First-principles data

Crystal; Space group; System; Theory; Remark; Result
ScIn3Ti2Se10; C2/m; -; r2SCAN+rVV10; -; volume 24.4 Å³/atom
SnSF; P2_13; -; r2SCAN, from the optical spectrum; -; plasma energy of the free electrons 1.15 eV
ScInS2; R-3m; -; G0W0 from r2SCAN; -; "complexity factor of the electrons by G0W0 3.5; electron mass by G0W0, in the lightest direction 0.58 mₑ; electron mass by G0W0, in the heaviest direction 0.79 mₑ; assured complexity factor of the electrons by G0W0 3.5; assured density-of-states mass of the electrons by G0W0 1.61 mₑ"
Cr3MoO6; R3; temperature: 300; Boltzmann equation in r2SCAN; without scattering by spins; "mean lattice thermal conductivity in r2SCAN at 300 K 26.2 W/(m K); lattice thermal conductivity in its worst direction at 300 K by the Boltzmann equation in r2SCAN 24.04 W/(m K); ratio of the best direction's lattice thermal conductivity to the worst's at 300 K by the Boltzmann equation in r2SCAN 1.27"